Computed values

| crystal | symmetry | case | functional | GH [GPa] | Young's modulus (Voigt–Reuss–Hill average) [GPa] | elastic stiffness c11 [GPa] | elastic stiffness c12 [GPa] | elastic stiffness c13 [GPa] | elastic stiffness c33 [GPa] |
|---|---|---|---|---|---|---|---|---|---|
| Si2GeSn | P-4m2 | -0.5% biaxial strain in the (001) plane | PBEsol | 45.89 | 113.4 | 139.9 | 24.98 | 48.74 | 119.9 |